Computed values

We ran r2SCAN+rVV10//rev-vdW-DF2 on CH3NH* dissociation to CH2NH* + H* at the (111) surface of molybdenum (remark: not checked against measurements) and found that its reaction energy (each species adsorbed separately) is -0.26 eV.

We ran detailed balance with unit sticking on optB88-vdW//rev-vdW-DF2 on Al(EtCp)(CH3)2 adsorbed on Al/Co-terminated CoAl(110) (remark: the same calculation in rev-vdW-DF2 missed its lab check on binding energies; some starts fell apart, so it may be short-lived) and found that its log10 of the desorption rate constant in s⁻¹ (200 °C) is -4.4, its log10 of the desorption rate constant in s⁻¹ (300 °C) is 0.1 and its log10 of the desorption rate constant in s⁻¹ (400 °C) is 3.2.

We ran PBEsol (partly with r2SCAN force constants) + T-matrix and Boltzmann transport on hydrogen at an interstitial site in cubic boron phosphide ([defect] = 1×10²⁰ cm⁻³, q = -1, ignoring scattering from mobile carriers) (remark: the same calculation in r2SCAN missed its lab check on dopants that give free carriers; from a small supercell, whose images affect the defect strongly) and found that its lattice thermal conductivity at 200 K is 570 W/(m K), its lattice thermal conductivity at 400 K is 227 W/(m K) and its lattice thermal conductivity at 600 K is 148 W/(m K).

We ran r2SCAN+rVV10//rev-vdW-DF2 on BH2N(C(CH3)(NCH3))(CH3) adsorbed on Ni(111) (remark: the same calculation in rev-vdW-DF2 missed its lab check on binding energies) and found that its harmonic free energy of adsorption at 10 Pa (200 °C) is -1.32 eV, its harmonic free energy of adsorption at 10 Pa (300 °C) is -1.00 eV and its harmonic free energy of adsorption at 10 Pa (400 °C) is -0.68 eV.

When a C atom (in C2H5; bonded to 2 H and C, and to Si of the surface) of reacted AlEt3 (split into C4H10AlCl (with Cl from the slab, with no bond to the surface) and C2H5 (on Si)) on Si(100)-(2×1):Cl with Cl–Si–Si–Cl dimers (areal coverage of 0.85 per square nanometer) is calculated with r2SCAN on r2SCAN+rVV10 geometries (remark: other products may be lower), the Bader charge of C (ground state) is -0.66 e, the Bader charge of C (with the core hole, counting its charge) is -1.44 e and the adsorbate's gain of Bader electrons with the core hole (which overstates the charge transfer) is 0.32.

We ran rev-vdW-DF2 on the reaction Mo(HN(CH3)2)(N(CH3)2)3(NH)* → Mo(N(CH3)2)3(NH)* + HN(CH3)2* on Mo/N-terminated β-Mo2N(001) (remark: the barrier may be too low, as DFT didn't follow the whole path; a much lower path may exist; the saddle is mainly another motion than the bond's breaking) and found that its Mo-N distance in the transition state (breaking bond) is 3.51 Å, its magnitude of the transition state's imaginary frequency (rigid slab) is 95 cm-1, its net Bader charge on the adsorbate in the transition state is -0.62 e and its zero-point correction to the forward barrier is -0.17 eV.

When the transition state of the gas-phase silylation MoH2Cp2 + SiH4 → MoH2(SiH3)Cp + CpH (triplet path) is calculated with ωB97X-D3(BJ), the net spin population on the first reactant's atoms is 1.93.

When La_Ti in the TiN(001)/m-ZrO2(010)/TiN(001) stack with 5.5 excess O per nm² (outermost electrode layer at interface 1, site coordinated by 5 N + 1 O, 9.2×10¹³ cm⁻²) is calculated with LAK (remark: one site in one model; only its sign was checked against measurements), the shift of the electron barrier (positive if the effective work function rises) is 0.04 eV.

We ran ωB97X-D3(BJ) on gaseous InCl2(NMe3)⁺ (singlet, cation of: dichloro(trimethylamine)indium) and found that its In-Cl distance (center to ligand) is 2.251 Å, its In-N distance is 2.184 Å, its Cl-In-Cl angle is 141 degrees, its smallest Cl-In-N angle is 108 degrees and its largest Cl-In-N angle is 111 degrees.

We ran ωB97M-V//PBE0-D3(BJ) on the gas-phase reaction Ru(CH2CHCH2)2(cod) → Ru(CH2CHCH2)(cod) + CH2CHCH2 (cod: 1,5-cyclooctadiene) (remark: not checked against measurements; unsure, as CCSD(T) disagrees) and found that its reaction enthalpy at 298 K is 246.6 kJ/mol.

We ran ωB97X-D3(BJ) on the complex of ZnHCl with AlH2Cl formed when ZnCl2 and AlH3 exchange ligands in the gas phase (spin multiplicity 1) and found that its Cl-Al Mayer bond order (additional bond between the two reactants) is 0.73 and its total Hirshfeld charge on the first reactant's atoms is 0.04 e.

We ran DD-RSH-CAM on carbon incorporated on the zinc sublattice in zinc blende ZnSe and found that its emission width at 300 K (hole capture at charge 0) is 0.48 eV.

When a bilayer of WSSe (Se-W-S from the bottom) on MoSSe (Se-Mo-S from the bottom) with its upper layer shifted 1/6 of the cell's long diagonal from AbA AcA stacking (sites lettered from the bottom, anions in capitals, strained to a common lattice, AbA BaB is at 1/3) is calculated with r2SCAN+rVV10 (remark: not checked against measurements), the energy relative to AbA BaB stacking is 44.94 meV per unit cell, the interlayer spacing between the facing atomic planes is 3.518 Å and the electrostatic potential step (vacuum above minus below) is -1373.0 mV.

We ran PBEsol on the Σ3 (110)/(114)[1-10] asymmetric tilt grain boundary in fluorite CoSi2 (remark: not checked against measurements; may include another fault beside the boundary; a lower structure may exist; may not be converged; may depend on the cell's size) and found that its work of separation is 3.25 J/m².

When the reaction PH3(g) + Cl* → PH2* + HCl(g) (exchange with a surface group; the two bonds swap partners) at a surface Ge atom on Cl-covered Ge(111) (1.25 nm² cell) is calculated with HSE06-D3(BJ)//r2SCAN+rVV10 with a CCSD(T) cluster correction (remark: not checked against measurements), the adsorption energy before reaction (negative if bound) is -0.15 eV, the reaction energy (from the separated reactants to the separated products) is 0.03 eV, the reaction energy (from the separated reactants to the adsorbed products, before desorption) is -0.12 eV and the desorption energy of the gaseous product is 0.15 eV.

When As-site-doped InAs (F-43m) with 6.6×10²⁰ Se atoms per cm³ (3.7% of that sublattice) (neutral dopants in a periodic supercell, lattice constants fixed at the undoped r2SCAN+rVV10 values, without SOC) is calculated with r2SCAN (remark: not checked against measurements), the shift of the valence band edge on doping (aligned at the host's cores) is -0.068 eV, the spectral weight kept by the valence band edge is 97 %, the share of the valence band edge on Se is 1.4 %, the shift of the conduction band edge on doping (aligned at the host's cores) is -0.089 eV, the spectral weight kept by the conduction band edge is 99 % and the share of the conduction band edge on Se is 1.6 %.